Calculated properties

We ran r²SCAN on Ag₃Zn₃Al (space group P6₃/m, hexagonal) and found that its V/N is 15.5 Å³ per atom.
We ran PBEsol on Sr₂Au₂Ge₃ (space group Cmcm, orthorhombic) and found that its V/N is 22.3 Å³ per atom.
When PrAuAl (space group Pnma) is calculated with PET-OMat-S (machine-learned potential), the V/N is 22.8 Å³ per atom.
We ran PBEsol on Mg₅Ag₄Cu (space group P4/mmm, tetragonal) and found that its V/N is 17.2 Å³ per atom.
When Hg₂Mg₄SSe₅ (space group Cm, monoclinic) is calculated with PBEsol, the V/N is 26.4 Å³ per atom.
We ran PBEsol on Au₃AgCu₂ (space group P4/mmm, tetragonal) and found that its V/N is 15.1 Å³ per atom.
When Ta₃Nb₃B₈ (space group P1̄, triclinic) is calculated with PBEsol, the V/N is 10.2 Å³ per atom.
We ran PET-MAD-S 1.6 (machine-learned potential) on Mg₂Au₃Cu (space group Cmmm, orthorhombic) and found that its V/N is 16.5 Å³ per atom.
When Pt₈CuAg₃Ga₄ (space group Immm, orthorhombic) is calculated with r²SCAN, the V/N is 15.0 Å³ per atom.
When In2NbPO8 (space group Amm2) is calculated with PET-MAD-S 1.6+D3(BJ) (machine-learned potential), the V/N is 13.1 Å³ per atom.
We ran SevenNet-l3i5 (machine-learned potential) on Zn2Hg2S3Se (space group Pm) and found that its V/N is 24.2 Å³ per atom.
We ran PBEsol on Hf₃ZrO₈ (space group I4̄2m, tetragonal) and found that its V/N is 10.9 Å³ per atom.